Simulation summary

Within PBEsol, InPd2Zr3 in P4/mmm (remark: without LO-TO splitting) is found to have a maximum zone-center phonon frequency (no LO-TO splitting) of 197 cm-1. Within HSE06, orthorhombic W3In2O12 is found to have a ΔEf of -2.0 eV per atom. Within MACE-MPA-0 (machine-learned potential), a Cd atom occupying a Nb lattice site in AlB2-type NbB2 in P6/mmm (1 out of 8) is found to have a substitutional energy of 4.7 eV. A Ga atom occupying a Co lattice site in HfCo2Si2 in I4/mmm (1 out of 10) was studied in r²SCAN+rVV10, where its DOS within ~0.4 eV of EF equals 0.493 states/eV per atom. The (110) surface of NiK2F6 in Fm-3m (11.4 Å slab) was studied in PBEsol+U, where its calculated lowest direct bandgap equals 2.016 eV. Within PBEsol, AgInTe2 in P3m1 is found to have a calculated electronic band gap of 0.0 eV. Experimentally, AgInTe2 (I-42d) has a band gap of 1.0 eV (bulk). Within AM05, BaPbAl4S8 in P422 is found to have a mixing energy relative to BaAl2S4 and PbAl2S4 in the P4/nbm structure of 3.536 meV per atom. Within PBEsol, Ir2Fe in P21/m is found to have a cell length a of 3.697 Å, a b-axis lattice constant of 3.775 Å and a unit-cell parameter c of 5.927 Å. Within r2SCAN, a C atom occupying a N lattice site (site 2 of 3) in α-P3N5 in C2/c (1 out of 20) is found to have a substitutional energy of 3.6 eV. A neutral Ti vacancy in TiCu3Al2 in P63/mmc (48-atom cell, from the pure elements) was studied in r2SCAN, where its defect formation enthalpy ΔHf equals 2.5 eV. Within LDA, the (11-20) surface of K3Cl2I in P-3m1 (9.2 Å slab) is found to have a VBM depth below vacuum of 5.5 eV. The (110) surface of Hf3RhCo2 in P4/mmm (8.9 Å film) was studied in r2SCAN, where its magnetic moment per atom equals 0.2 μ_B/atom. A N atom occupying an O lattice site in RuO2 in Pa-3 (1 out of 32) was studied in HSE06, where its DOS within ~0.4 eV of EF equals 0.310 states/eV per atom. An As atom occupying a Sn lattice site in stannite SnZnCu2Se4 (1 out of 5) was studied in GAM, where its calculated largest eigenvalue gap in the neighborhood of the Fermi level equals 0.298 eV and its calculated electronic gap between occupied and empty levels equals 0.000 eV. When undoped SnZnCu2Se4 (I-4) is measured, the band gap is 1.05 eV (single crystal, electrolyte electroreflectance). Within r2SCAN, P substituting for Te (5-fold site) in Sc4Te4Se in C2/m (1 in 12) is found to have a substitutional energy of -0.3 eV. The (110) surface of CuPt4 in I4/m (4.3 Å slab) was studied in MEAM (force field), where its surface energy γ equals 2.4 J/m^2. Fe6PdNi5 in Cmmm was studied in EAM (force field) (remark: without LO-TO splitting), where its maximum zone-center phonon frequency (no LO-TO splitting) equals 286 cm-1. Within LDA, a neutral Ga monovacancy (site 5 of 5) in Al2Ga5P7 in R3m (calculated in a cell of 42 atoms) is found to have a calculated largest eigenvalue gap in the neighborhood of the Fermi level of 0.903 eV and a calculated electronic gap between occupied and empty levels of 0.000 eV. Within HISS, MgCdZn2S4 in I-42m is found to have a calculated largest eigenvalue gap in the neighborhood of the Fermi level of 3.731 eV and a calculated electronic gap between occupied and empty levels of 3.731 eV. The (10-10) surface of Sn2Cu3Ni6Sb in P-3m1 (3.6 Å slab) was studied in PBEsol, where its work function Φ equals 4.4 eV. A Sn atom occupying an In lattice site in InLiP2O7 in P21 (1 out of 4) was studied in r2SCAN, where its calculated largest eigenvalue gap in the neighborhood of the Fermi level equals 2.743 eV and its calculated electronic gap between occupied and empty levels equals 0.698 eV. Within vdW-DF, Ga substituting for Zn (next to 1 Se and 3 Te) in HgZn3SeTe3 in Amm2 (1 in 12) (remark: doubtful: it includes the strain energy of another functional's geometry) is found to have a substitutional energy of 0.5 eV. Within PBEsol, a neutral O monovacancy (1-fold site) in Cr2FeSrO8 in P-3m1 (calculated in a cell of 36 atoms) is found to have a DOS within ~0.4 eV of EF of 0.353 states/eV per atom, a spin polarisation in the vicinity of the Fermi level of -64.33 %, a total magnetic moment per cell of 12 μB and a maximum spin magnetic moment on a single atom of 3.177 μB. Ca3Bi3As2PSe3 in Cm was studied in mTASK, where its average electron effective mass equals 1.31 m0. Pt2MnSe6 in C2/m was studied in PBEsol+DMFT, where its calculated electronic band gap equals 0.3 eV. Within r2SCAN, InCuAg4 in Amm2 is found to have a DOS within ~0.2 eV of EF of 0.288 states/eV per atom. The (11-20) surface of RhCoLa2O6 in R-3 (8.4 Å slab) was studied in PBEsol, where its magnetic moment per atom equals 0.3 μ_B/atom. Ga2Fe3 in R-3m was studied in PBEsol, where its DOS within ~0.4 eV of EF equals 0.700 states/eV per atom, its spin polarisation in the vicinity of the Fermi level equals -28.30 % and its maximum spin magnetic moment on a single atom equals 2.255 μB. Within HSEsol, Zn4Ag in C2/m is found to have a DOS within ~0.2 eV of EF of 0.221 states/eV per atom. A neutral Ca-on-Ba antisite defect in Ca2Ba2As2O in I4/mmm (35-atom supercell, referenced to the pure elements) was studied in r²SCAN+D4 (remark: doubtful: it includes the strain energy of another functional's geometry), where its defect formation enthalpy ΔHf equals 0.3 eV. The (100) surface of Ni2RhIr in I-4m2 (5.4 Å slab) was studied in HISS+SOC, where its calculated electronic band gap equals 0.0 eV. Within LDA, a (110) thin film of Al3Zr2 (thickness ≈ 9 Å, indexed as {210} in the underlying cubic cell) is found to have a DOS within ~0.2 eV of EF of 0.798 states/eV per atom.